DFT results

According to r2SCAN, YAgSn2S4 (yttrium silver tin sulfide) (space group P2/m) (-2% uniaxial strain along [001]) (remark: without LO-TO splitting) has a highest-frequency Γ mode without LO–TO splitting of 282 1/cm. At the HSE06 level, LiZrSe2 (lithium zirconium selenide) (space group P-3m1) (+1.5% uniaxial strain along [0001], other dimensions held) (remark: without LO-TO splitting) shows a highest-frequency Γ mode without LO–TO splitting of 309 1/cm.